First-principles data

free-standing (-111) slab of monoclinic (P21/c) Hf0.5Zr0.5O2 with 6 cation layers, Hf and Zr in alternate planes, bare, doped with 1 Be for Hf and 1 O vacancy per 44 Å² cell, dopants in the second cation layer
functional: r2SCAN on r2SCAN+rVV10 geometries
remark: the same calculation in r2SCAN+rVV10 missed its lab check; includes a move of the O vacancy to the surface
segregation energy from the film's middle (negative if favorable): -0.538 eV per Be